crystal	symmetry	system	method	remark	result
Pd5SnP	No. 123	r2SCAN-relaxed structure	PBEsol + Boltzmann transport with a constant mean free path	not checked against measurements	transverse orbital magnetoresistance ratio averaged over three axes for field times mean free path of 100 T nm 0.92 %; transverse orbital magnetoresistance ratio averaged over three axes for field times mean free path of 1000 T nm 34 %; ordinary (orbital) longitudinal magnetoresistance averaged over three axes at a field–mean-free-path product of 100 T nm 0.56 %; ordinary (orbital) longitudinal magnetoresistance averaged over three axes at a field–mean-free-path product of 1000 T nm 16 %
polar orthorhombic (Pca21) ZrO2	-	(001) film at +3% biaxial strain	LDA	not checked against measurements	tr(ε^S)/3 (static, relative) 28.1; ε⊥ (static, normal to the film plane, fixed strain) 28.2; mean optical dielectric constant 5.51; clamped static relative permittivity along a (long axis) 23.2; κ along b (static, fixed strain) 32.9; static dielectric constant along the polar c axis at fixed strain 28.2